First-principles data

At the LDA level, BaSrPt (space group F-43m) (remark: doubtful: it includes the strain energy of another functional's geometry) shows a formation energy per atom of -0.6 eV/atom.
According to PBEsol, TaRh8 (space group I4/mmm) has a formation energy per atom of -0.2 eV/atom.
According to HSE06, Ir6Zn3AlGa2 (space group Cmmm) has a formation energy per atom of -0.6 eV/atom.
At the PET-MAD-S 1.6 (machine-learned potential) level, Sc3Pd2In3 (space group P-62m) shows a formation energy per atom of -0.8 eV/atom.
According to HSE06, Hf4NiGe (space group I422) (remark: doubtful: it includes the strain energy of another functional's geometry) has a formation energy per atom of -0.5 eV/atom.
According to rev-vdW-DF2, IrAsTe (space group Pca21) (remark: doubtful: it includes the strain energy of another functional's geometry) has a formation energy per atom of -0.4 eV/atom.
At the PET-OMat-S (machine-learned potential) level, YNiB4 (space group I4/mmm) shows a formation energy per atom of -0.6 eV/atom.
At the r2SCAN+D3(BJ)+SOC level, a 2D form of Bi3InSb2Te9 (space group Cm) (1 layer) (remark: doubtful: it includes the strain energy of another functional's geometry) shows a formation energy per atom of -0.1 eV/atom.
At the rev-vdW-DF2 level, TaPt (space group Pmma) (remark: doubtful: it includes the strain energy of another functional's geometry) shows a formation energy per atom of -0.7 eV/atom.
At the r2SCAN level, ordered ZnS0.2Se0.4Te0.4 (space group Cm) shows a formation energy per atom of -0.7 eV/atom.
According to PBEsol, Sr4Rh2Au2CN (space group I4/mmm) has a formation energy per atom of -0.5 eV/atom.
According to LDA, Ta8Rh (space group I4/mmm) (remark: doubtful: it includes the strain energy of another functional's geometry) has a formation energy per atom of -0.1 eV/atom.
According to AM05, HfV2O6 (space group C2/m) (remark: doubtful: it includes the strain energy of another functional's geometry) has a formation energy per atom of -2.7 eV/atom.
At the HSE06 level, ordered Mg0.5Zn0.5SiP2 (space group I-4) shows a formation energy per atom of -0.4 eV/atom.
According to PBEsol+D3(BJ), InGaS3 (space group P61) (remark: doubtful: it includes the strain energy of another functional's geometry) has a formation energy per atom of -0.8 eV/atom.
According to r2SCAN, Y6FeSn2 (space group P-62m) (remark: doubtful: it includes the strain energy of another functional's geometry) has a formation energy per atom of -0.5 eV/atom.